According to ωB97M-V//r2SCAN+rVV10 with a CCSD(T) cluster correction, the reaction OH* + MeSO3H → O3SMe* + H2O (MeSO3H = methanesulfonic acid) on a-SiO$_{2}$ (4.1 OH/nm²) (1.45 nm² supercell) (remark: r2SCAN+rVV10 missed its lab check on barriers; one patch of a glass that a learned potential made; the slab has a lower form) has a transition-state energy relative to the separated reactants of -0.48 eV. At the r2SCAN+rVV10 level, the reaction MoCl5 → MoCl4* + Cl* at a full inhibitor layer of bis(dimethylamino)dimethylsilane (bound by SiMe2(NMe2)2 → SiC6H17N2* + ½ H2; 1.9 per nm²) on bare Ru(0001) (1.57 nm² cell) (remark: not checked against measurements; an unconfirmed saddle; the inhibitors move aside, over an unknown barrier) shows a transition-state energy relative to the separated reactants of -4.65 eV and an E$_{TS}$(inhibited) − E$_{TS}$(uninhibited), each at its best site of 1.17 eV.